Simulation summary

When (111) cleavage with Os replacing Cu atoms at the fracture plane in cubic copper (Fm-3m) (1 Os per 4 primitive in-plane unit cells (planar density 4.52 × 10¹⁴ cm⁻²), electrically neutral cell, fracture plane between layers initially 2.06 Å apart) is calculated with r2SCAN (remark: this method missed its lab check), the change in relaxed ideal work of fracture per Os atom (energy at the new surface minus that in the bulk, negative if embrittling) is 0.50 eV and the relative shift of the relaxed separation work from the pure-crystal value is 11.5 %.